Computed values

With DFT-HSE06, we obtain for Gd$_2$AgZn in P4/mmm ((001)-plane biaxial strain: +1%) a net moment of 3.82 μB per atom. Calculations on MnFeGe in Pmmn ((001)-plane biaxial strain: +1.6%) with DFT-PBEsol yield a net moment of 1.60 μB per atom. With r2SCAN+SOC, we obtain for L12 PuAl$_3$ ((001)-plane biaxial strain: +3%) a net moment of 0.00 μB per atom. Calculations on MnFeGe$_2$ in P4/mmm (P4/mmm-type order, 67% pairs of dissimilar atoms) with DFT-r2SCAN yield a net moment of 0.87 μB per atom. Calculations on Sn$_2$MnTe$_4$ in C2/m (spin-parallel state) with DFT-PBEsol yield a net moment of 0.52 μB per atom. With DFT-PBEsol, we obtain for Fe$_6$PtPd in Fm$\bar{3}$m a net moment of 2.06 μB per atom. With DFT-HSE06, we obtain for Mg$_2$RuFeO$_6$ in R3 (R3-type order, 100% pairs of dissimilar atoms) (remark: doubtful: the run may have ended in a false, metastable or unconverged electronic or spin state) a net moment of 0.40 μB per atom. With DFT-PBEsol, we obtain for Rb$_2$CuNiCl$_6$ in P$\bar{3}$m1 ((0001)-plane biaxial strain: +2%) a net moment of 0.20 μB per atom. Calculations on alpha-MnSO$_4$ ((001)-plane biaxial strain: -3.6%) with SCAN yield a net moment of 0.83 μB per atom. With DFT-HSE06, we obtain for MnTe$_5$F in P$\bar{1}$ a net moment of 0.59 μB per atom. With MGGAC, we obtain for Cr2KF7 in Cmmm, No. 65 (fixed KTi2F7 cell) a net moment of 0.60 μB per atom. With r2SCAN+rVV10, we obtain for TiMnTe$_4$ in P$\bar{3}$m1 ((0001)-plane biaxial strain: +1.5%) a net moment of 0.52 μB per atom.